We ran r2SCAN on V5Ru6Zn [No. 65] (remark: metallic, and in good metals electrons carry most of the heat) and found that its bulk over shear modulus is 2.33, its longitudinal sound speed is 6.45 km/s, its transverse sound speed is 3.37 km/s, its mean sound speed is 3.78 km/s, its Debye temperature is 474 K and its minimum lattice thermal conductivity is 1.3 W/(m K).
We ran r2SCAN on Zr3CoNiRhAl3 [No. 174] (remark: metallic, and in good metals electrons carry most of the heat) and found that its bulk over shear modulus is 2.33, its longitudinal sound speed is 5.96 km/s, its transverse sound speed is 3.11 km/s, its mean sound speed is 3.48 km/s, its Debye temperature is 410 K and its minimum lattice thermal conductivity is 1.1 W/(m K).
We ran r2SCAN+rVV10 on AgNbS3 [No. 2] and found that its bulk over shear modulus is 2.27, its longitudinal sound speed is 3.71 km/s, its transverse sound speed is 1.95 km/s, its mean sound speed is 2.18 km/s, its Debye temperature is 244 K and its minimum lattice thermal conductivity is 0.59 W/(m K).
We ran r2SCAN on sodium hexafluoroplatinate [No. 150] and found that its bulk over shear modulus is 2.83, its longitudinal sound speed is 3.30 km/s, its transverse sound speed is 1.62 km/s, its mean sound speed is 1.82 km/s, its Debye temperature is 224 K and its minimum lattice thermal conductivity is 0.62 W/(m K).
We ran r2SCAN on Nd2MgRuO6 [No. 14] and found that its bulk over shear modulus is 3.09, its longitudinal sound speed is 5.85 km/s, its transverse sound speed is 2.78 km/s, its mean sound speed is 3.13 km/s, its Debye temperature is 406 K and its minimum lattice thermal conductivity is 1.2 W/(m K).
When C20H8F12N2O8Ru2 [No. 2] is calculated with r2SCAN+rVV10, the bulk over shear modulus is 2.30, the longitudinal sound speed is 3.06 km/s, the transverse sound speed is 1.60 km/s, the mean sound speed is 1.79 km/s, the Debye temperature is 236 K and the minimum lattice thermal conductivity is 0.68 W/(m K).
When TiFeRuSn [No. 216] is calculated with r2SCAN, the bulk over shear modulus is 1.64, the longitudinal sound speed is 5.91 km/s, the transverse sound speed is 3.43 km/s, the mean sound speed is 3.81 km/s, the Debye temperature is 464 K and the minimum lattice thermal conductivity is 1.2 W/(m K).
When Zr2Co12Si7 [No. 174] is calculated with r2SCAN (remark: metallic, and in good metals electrons carry most of the heat), the bulk over shear modulus is 2.10, the longitudinal sound speed is 6.83 km/s, the transverse sound speed is 3.69 km/s, the mean sound speed is 4.12 km/s, the Debye temperature is 537 K and the minimum lattice thermal conductivity is 1.5 W/(m K).